At the r²SCAN+SOC level, Cd substituting for Cu (site 1 of 3) in PdCu5 (Cmmm) (1 in 30) shows a density of states within about 0.4 eV of the Fermi level of 0.292 states/eV per atom.
At the AM05 level, a neutral Pd-on-Ni antisite in MgScPdNi (F-43m) (32-atom cell) shows a density of states within about 0.4 eV of the Fermi level of 0.610 states/eV per atom.
At the hybrid DFT (HSE06) level, Ni substituting for Zn in Hf4ZnInN2 (P-6m2) (1 in 4) shows a density of states within about 0.4 eV of the Fermi level of 0.248 states/eV per atom.
At the hybrid DFT (HSE06) level, a neutral Co vacancy in SrLaCoH6 (F-43m) (36-atom cell) shows a density of states within about 0.4 eV of the Fermi level of 0.077 states/eV per atom, a spin polarisation near the Fermi level of 99.98 % and a largest spin moment on one atom of 1.203 μB.
According to LAK, hexagonal Nb3Co3GeSi2 (P-6, no. 174) has a density of states within about 0.4 eV of the Fermi level of 0.659 states/eV per atom, a spin polarisation near the Fermi level of -2.68 % and a largest spin moment on one atom of 1.107 μB.
According to r²SCAN+SOC, neutral Li at an interstitial site (Li(i)) in monoclinic In5GaN4As2 (Cm, no. 8) (24-atom cell) has a density of states within about 0.4 eV of the Fermi level of 0.091 states/eV per atom.
According to r²SCAN+rVV10, a neutral Ir-on-W antisite (Ir(W)) in tetragonal W2IrCo (P4/mmm, no. 123) (32-atom cell) has a density of states within about 0.4 eV of the Fermi level of 0.524 states/eV per atom.
At the rVV10 level, a S dopant on a Se site (S(Se)) in monoclinic HfSeTe (C2/m, no. 12) (1 in 12) shows a density of states within about 0.4 eV of the Fermi level of 0.178 states/eV per atom.